With DFT-r2SCAN, we obtain for Cs2MgAuAs [P4/nmm] a volume of 36.3 Å³/atom.

With DFT (LDA), we obtain for SrCa2Be2ZnSi3 [Cmcm, No. 63] a density of 3.20 g/cm³, an energy above competing phases of 55 meV/atom and a states at Fermi level of 0.27 per eV per atom.

Calculations on a Ca2SnTe3(01-12) slab [P-3m1, No. 164] with r2SCAN+rVV10 yield a surface energy of 0.40 J/m2.

With r2SCAN+U ΔSCF, scaled to measurement, we obtain for LiBaGaAl2N4 [P42/m, No. 84] an estimated energy of Ce³⁺'s lowest 4f-5d absorption of 2.20 eV.

With r2SCAN+rVV10, we obtain for BiSiS3 [R-3, No. 148] a magnetic moment of 0.00 μB/atom.

Calculations on BiHfS3Cl [Pnma, No. 62] with r2SCAN+rVV10 yield a volume of 24.5 Å³/atom.

Calculations on Sc5Hf5C2N8 [R-3m, No. 166] with DFT-r2SCAN yield a magnetic moment of 0.00 μB/atom.

Calculations on NaCd26Se26At [F-43m, No. 216] with HSEsol yield a formation energy of -0.72 eV/atom.

With DFT-r2SCAN, we obtain for KNb13O33 [P1, No. 1] a theoretical band gap of 2.54 eV.

Calculations on Ag2SiO3 [Cmc21] with HSE06+D3 yield a formation energy of -1.44 eV/atom.

Calculations on Ta3CuC2S2 [R-3m, No. 166] with DFT-r2SCAN yield a theoretical band gap of 0.00 eV.

Calculations on HgCd3Te2Se2 [Pmn21, No. 31] with r2SCAN+rVV10 yield a bulk modulus of 47 GPa.